Computed values

- CaAu2Zn5 (100) surface in Immm, No. 71, 9.5 Å film: HSE06 computed electronic band gap 0.00 eV